Computed values

Calculations on the reaction MoCl5 → MoCl4* + Cl* at a full inhibitor layer of pyridine (bound by pyridine → C5H4N* + ½ H2; 4.7 per nm²) on bare Cu(111) surface (at a gas pressure of 10 Pa, in a 1.48 nm² simulation cell) with transition-state theory on optB88-vdW//r²SCAN+rVV10 (remark: not checked against measurements; a product has no bond to the surface, and might desorb; each molecule is taken to wait as the bound ion; from a constrained structure, not a true saddle; the adsorbed precursor is ionized, so this holds only at about one per cell; the inhibitors move aside, over an unknown barrier; the product can fall back, so it assumes a further step that takes 1 s; the top may be a constrained point on the way into the layer; with estimated vibrations) yield a log10 of the net rate per site in s⁻¹, ignoring competing reactions (250 °C) of -8.0, a log10 of the net rate per site in s⁻¹, ignoring competing reactions (400 °C) of -6.3 and a log10 of the net rate per site in s⁻¹, ignoring competing reactions (550 °C) of -5.4. With transition-state theory on ωB97M-V//r²SCAN+rVV10, we obtain for the reaction C-H* + RuO4 → C-(RuO4·H)* on methylated amorphous SiO2 (a model of SiOCH), with 2.8 Si-CH3 and 1.4 OH per nm² (1.45 nm² cell, gas at 10 Pa) (remark: r2SCAN+rVV10 missed its lab check on sticking probabilities; a lower, reacted state exists; its electronic state is in doubt; one patch of a glass that a learned potential made; the slab may have a lower form) a log10 of the net rate per site in s⁻¹, ignoring competing reactions (150 °C) of -9.0, a log10 of the net rate per site in s⁻¹, ignoring competing reactions (250 °C) of -7.3, a log10 of the net rate per site in s⁻¹, ignoring competing reactions (350 °C) of -6.1 and a log10 of the net rate per site in s⁻¹, ignoring competing reactions (450 °C) of -5.2. Calculations on the reaction MoO2Cl2 → MoO2Cl* + Cl* at a full inhibitor layer of HCOOH (bound by HCOOH → CHO2* + ½ H2; 5.6 per nm²), less one molecule per cell, on bare TiN(100) (1.78 nm² cell, gas at 10 Pa) with transition-state theory on r²SCAN+rVV10 (remark: not checked against measurements; from a constrained structure, not a true saddle; the product can fall back, so it assumes a further step that takes 1 s; with estimated vibrations) yield a log10 of the net rate per site in s⁻¹, ignoring competing reactions (250 °C) of -1.1, a log10 of the net rate per site in s⁻¹, ignoring competing reactions (400 °C) of -0.6 and a log10 of the net rate per site in s⁻¹, ignoring competing reactions (550 °C) of -1.0. Calculations on the reaction O-[C3H9Si]* + MoO2Cl2 → O-MoOCl2(O[C3H9Si])* at a full inhibitor layer of (dimethylamino)trimethylsilane (bound by SiMe3(NMe2) + H* → SiC3H9* + C2H7N; 2.7 per nm²), less one molecule per cell, on native oxide of molybdenum, modeled as amorphous MoO3 with 4.1 OH per nm² (at a gas pressure of 10 Pa, in a 1.46 nm² simulation cell) with transition-state theory on rev-vdW-DF2//r²SCAN+rVV10 (remark: not checked against measurements; from a constrained structure, not a true saddle; one patch of a glass that a learned potential made; the product can fall back, so it assumes a further step that takes 1 s; with estimated vibrations) yield a log10 of the net rate per site in s⁻¹, ignoring competing reactions (250 °C) of -16.2, a log10 of the net rate per site in s⁻¹, ignoring competing reactions (400 °C) of -14.7 and a log10 of the net rate per site in s⁻¹, ignoring competing reactions (550 °C) of -14.6. With transition-state theory on optB88-vdW//r²SCAN+rVV10, we obtain for the reaction MoCl5 → MoCl4* + Cl* at a full inhibitor layer of bis(dimethylamino)dimethylsilane (bound by SiMe2(NMe2)2 + H* → SiC4H12N* + C2H7N; 1.8 per nm²), less one molecule per cell, on a-Al2O3 slab with 7.2 surface OH per nm² (at a gas pressure of 10 Pa, in a 1.11 nm² simulation cell) (remark: not checked against measurements; one patch of a glass that a learned potential made; the product can fall back, so it assumes a further step that takes 1 s; the slab has a lower form; with estimated vibrations) a log10 of the net rate per site in s⁻¹, ignoring competing reactions (250 °C) of -4.5, a log10 of the net rate per site in s⁻¹, ignoring competing reactions (400 °C) of -4.3 and a log10 of the net rate per site in s⁻¹, ignoring competing reactions (550 °C) of -5.9. With transition-state theory on r²SCAN+rVV10, we obtain for the reaction SiPh(OMe)3 → SiPh(OMe)2* + OMe* (SiPh(OMe)3 = trimethoxy(phenyl)silane) on bare W(110) (1.13 nm² cell, gas at 10 Pa) (remark: this method missed its lab check on sticking probabilities; crowded by its periodic images; the product can fall back, so it assumes a further step that takes 1 s) a log10 of the net rate per site in s⁻¹, ignoring competing reactions (150 °C) of 2.8, a log10 of the net rate per site in s⁻¹, ignoring competing reactions (250 °C) of 2.2, a log10 of the net rate per site in s⁻¹, ignoring competing reactions (350 °C) of 1.8 and a log10 of the net rate per site in s⁻¹, ignoring competing reactions (450 °C) of 1.5. Calculations on the reaction InMe3 → InMe2* + Me* (InMe3 = trimethylindium) at a full inhibitor layer of butanethiol (bound by BuSH → C4H9S* + ½ H2; 5.9 per nm²) on bare Mo(110) surface (at a gas pressure of 10 Pa, in a 1.54 nm² simulation cell) with transition-state theory on rev-vdW-DF2//r²SCAN+rVV10 (remark: not checked against measurements; a higher saddle may lie on the way; from a constrained structure, not a true saddle; the inhibitors move aside, over an unknown barrier; the product can fall back, so it assumes a further step that takes 1 s; with estimated vibrations) yield a log10 of the net rate per site in s⁻¹, ignoring competing reactions (150 °C) of -31.5, a log10 of the net rate per site in s⁻¹, ignoring competing reactions (250 °C) of -28.3 and a log10 of the net rate per site in s⁻¹, ignoring competing reactions (350 °C) of -26.1. Calculations on the reaction N-H* + Ru(dmpd)2 → N-Ru(dmpd)* + Hdmpd (Ru(dmpd)2 = bis(2,4-dimethylpentadienyl)ruthenium) at a full inhibitor layer of acetic acid (bound by AcOH + NH2* → C2H3O2* + NH3; 4.3 per nm²), less one molecule per cell, on NH2/NH-terminated amorphous Si3N4 (4.3 NH2/nm², 4.3 NH/nm²) (at a gas pressure of 10 Pa, in a 1.16 nm² simulation cell) with transition-state theory on HSE06-D3(BJ)//r²SCAN+rVV10 (remark: not checked against measurements; a spectator ligand has slipped on or left its metal; its edge-sharing tetrahedra may be unusually reactive; one patch of a glass that a learned potential made; the slab has a lower form; with estimated vibrations) yield a log10 of the net rate per site in s⁻¹, ignoring competing reactions (150 °C) of -30.9, a log10 of the net rate per site in s⁻¹, ignoring competing reactions (250 °C) of -25.4 and a log10 of the net rate per site in s⁻¹, ignoring competing reactions (350 °C) of -21.7. With transition-state theory on rev-vdW-DF2//r²SCAN+rVV10, we obtain for the reaction OH* + pyrrole → NC4H4* + H2O on amorphous HfO2 with 6.7 OH per nm² (1.19 nm² cell, gas at 10 Pa) (remark: this method missed its lab check on sticking probabilities; an approximate top, which may be no true saddle; one patch of a glass that a learned potential made) a log10 of the net rate per site in s⁻¹, ignoring competing reactions (150 °C) of -4.3, a log10 of the net rate per site in s⁻¹, ignoring competing reactions (250 °C) of -2.7, a log10 of the net rate per site in s⁻¹, ignoring competing reactions (350 °C) of -1.7 and a log10 of the net rate per site in s⁻¹, ignoring competing reactions (450 °C) of -0.9. With transition-state theory on rev-vdW-DF2//r²SCAN+rVV10, we obtain for the reaction HfCp2Cl2 → Hf(C5H5)2Cl* + Cl* (HfCp2Cl2 = dichlorobis(cyclopentadienyl)hafnium) at a full inhibitor layer of bis(dimethylamino)dimethylsilane (bound by SiMe2(NMe2)2 → SiC6H17N2* + ½ H2; 1.9 per nm²) on bare Ru(0001) surface (at a gas pressure of 10 Pa, in a 1.57 nm² simulation cell) (remark: not checked against measurements; a product has no bond to the surface, and might desorb; an unconfirmed saddle; its electronic state is in doubt; the inhibitors move aside, over an unknown barrier; the product can fall back, so it assumes a further step that takes 1 s; with estimated vibrations) a log10 of the net rate per site in s⁻¹, ignoring competing reactions (150 °C) of -19.9, a log10 of the net rate per site in s⁻¹, ignoring competing reactions (250 °C) of -18.9 and a log10 of the net rate per site in s⁻¹, ignoring competing reactions (350 °C) of -18.2. Calculations on the reaction O-H* + Ru(tmm)(CO)3 → O-Ru(CO)3(tmm·H)* (Ru(tmm)(CO)3 = tricarbonyl(trimethylenemethane)ruthenium) at a full inhibitor layer of acetylacetone (enol) (bound by Hacac + OH* → C5H7O2* + H2O; 2.8 per nm²), less one molecule per cell, on wz-CoO(0001) with 5.7 bridging OH nm⁻², as a model of the native oxide on cobalt (at a gas pressure of 10 Pa, in a 1.40 nm² simulation cell) with transition-state theory on HSE06-D3(BJ)//r²SCAN+rVV10 (remark: not checked against measurements; from a constrained structure, not a true saddle; other bonds change too; the true top may be higher; with estimated vibrations) yield a log10 of the net rate per site in s⁻¹, ignoring competing reactions (150 °C) of -14.9, a log10 of the net rate per site in s⁻¹, ignoring competing reactions (250 °C) of -12.2 and a log10 of the net rate per site in s⁻¹, ignoring competing reactions (350 °C) of -10.6. With transition-state theory on optB88-vdW//r²SCAN+rVV10, we obtain for the reaction [C4H9S]* + MoO2Cl2 → Cl* + [C4H9S]MoO2Cl at a full inhibitor layer of butanethiol (bound by BuSH + OH* → C4H9S* + H2O; 3.1 per nm²) on a-Ta2O5 slab with 4.7 surface OH per nm² (at a gas pressure of 10 Pa, in a 1.27 nm² simulation cell) (remark: not checked against measurements; an unconfirmed saddle; one patch of a glass that a learned potential made; the slab has a lower form; with estimated vibrations) a log10 of the net rate per site in s⁻¹, ignoring competing reactions (250 °C) of 2.7, a log10 of the net rate per site in s⁻¹, ignoring competing reactions (400 °C) of 1.7 and a log10 of the net rate per site in s⁻¹, ignoring competing reactions (550 °C) of 1.1. With transition-state theory on HSE06-D3(BJ)//r²SCAN+rVV10, we obtain for the reaction N-H* + Hf(NEtMe)4 → N-Hf(NEtMe)3* + HNEtMe (Hf(NEtMe)4 = tetrakis(ethylmethylamido)hafnium) on AlN(0001), with NH2 on three in four of the top Al atoms and NH3 on the rest (1.00 nm² cell, gas at 10 Pa) (remark: r2SCAN+rVV10 missed its lab check on sticking probabilities; crowded by its periodic images; the polar slab has an unscreened field) a log10 of the net rate per site in s⁻¹, ignoring competing reactions (150 °C) of -5.3, a log10 of the net rate per site in s⁻¹, ignoring competing reactions (250 °C) of -5.2, a log10 of the net rate per site in s⁻¹, ignoring competing reactions (350 °C) of -5.1 and a log10 of the net rate per site in s⁻¹, ignoring competing reactions (450 °C) of -5.1. Calculations on the reaction Si-H* + Si(nPr)(OMe)3 → Si-OMe* + SiH(nPr)(OMe)2 (Si(nPr)(OMe)3 = trimethoxy(propyl)silane) on Si(100)-2×1:H, with a single H on every dimer atom (at a gas pressure of 10 Pa, in a 1.18 nm² simulation cell) with transition-state theory on rev-vdW-DF2//r²SCAN+rVV10 (remark: this method missed its lab check on sticking probabilities) yield a log10 of the net rate per site in s⁻¹, ignoring competing reactions (150 °C) of -14.1, a log10 of the net rate per site in s⁻¹, ignoring competing reactions (250 °C) of -12.2, a log10 of the net rate per site in s⁻¹, ignoring competing reactions (350 °C) of -11.0 and a log10 of the net rate per site in s⁻¹, ignoring competing reactions (450 °C) of -10.0. Calculations on the reaction O-H* + MoO2Cl2 → O-MoO2Cl* + HCl at a full inhibitor layer of bis(dimethylamino)dimethylsilane (bound by SiMe2(NMe2)2 + H* → SiC4H12N* + C2H7N; 2.3 per nm²), less one molecule per cell, on hydroxylated m-ZrO2(-111) slab carrying 4.5 bridging OH per nm² (at a gas pressure of 10 Pa, in a 1.33 nm² simulation cell) with transition-state theory on HSE06-D3(BJ)//r²SCAN+rVV10 (remark: not checked against measurements; from a constrained structure, not a true saddle; the true top may be higher; with estimated vibrations) yield a log10 of the net rate per site in s⁻¹, ignoring competing reactions (250 °C) of 4.2, a log10 of the net rate per site in s⁻¹, ignoring competing reactions (400 °C) of 4.2 and a log10 of the net rate per site in s⁻¹, ignoring competing reactions (550 °C) of 4.1. With transition-state theory on rev-vdW-DF2//r²SCAN+rVV10, we obtain for the reaction O-H* + MoCl5 → O-MoCl4* + HCl at a full inhibitor layer of butanethiol (bound by BuSH + OH* → C4H9S* + H2O; 2.7 per nm²), less one molecule per cell, on a-TiO2 slab with 4.1 surface OH per nm² (at a gas pressure of 10 Pa, in a 1.46 nm² simulation cell) (remark: not checked against measurements; from a constrained structure, not a true saddle; one patch of a glass that a learned potential made; other bonds change too; the separated products may be too high; the true top may be higher; with estimated vibrations) a log10 of the net rate per site in s⁻¹, ignoring competing reactions (250 °C) of -0.8, a log10 of the net rate per site in s⁻¹, ignoring competing reactions (400 °C) of -0.5 and a log10 of the net rate per site in s⁻¹, ignoring competing reactions (550 °C) of -0.6.